First-principles data

Task: estimate the r²SCAN+rVV10 result for La5ScSe6 in C2/m.
Answer: average La Bader charge 1.51 e, average Sc Bader charge 1.64 e and average Se Bader charge -1.53 e

Q: What does r²SCAN give for Ag2ScTi2S6 in P-31m?
A: The average Ag Bader charge is 0.55 e, the average Sc Bader charge is 1.82 e, the average Ti Bader charge is 1.81 e and the average S Bader charge is -1.09 e.

Task: estimate the r²SCAN result for SrAgAlSn2 in I-4m2, No. 119.
Answer: average Sr Bader charge 1.42 e, average Ag Bader charge -0.45 e, average Al Bader charge 0.93 e and average Sn Bader charge -0.95 e

Task: estimate the r²SCAN result for Ca2Rh5InAs2 in P4/mbm, No. 127.
Answer: average Ca Bader charge 1.37 e, average Rh Bader charge -0.56 e, average In Bader charge 0.41 e and average As Bader charge -0.18 e

Q: What does r²SCAN give for Ra3CaSn2O6 in P-3m1, No. 164?
A: The average Ra Bader charge is 1.56 e, the average Ca Bader charge is 1.57 e, the average Sn Bader charge is 1.14 e and the average O Bader charge is -1.42 e.

Q: What does r²SCAN+U give for CsK2UF8 in I4/mmm, No. 139?
A: The average Cs Bader charge is 0.94 e, the average K Bader charge is 0.91 e, the average U Bader charge is 3.19 e and the average F Bader charge is -0.74 e.

Task: estimate the r²SCAN+U result for LiWP2O7 in P21.
Answer: average Li Bader charge 0.92 e, average W Bader charge 2.17 e, average P Bader charge 3.89 e and average O Bader charge -1.55 e

Task: estimate the r²SCAN+rVV10 result for NaIn2PaTe4 in P2/m, No. 10.
Answer: average Na Bader charge 0.85 e, average In Bader charge 0.63 e, average Pa Bader charge 1.81 e and average Te Bader charge -0.98 e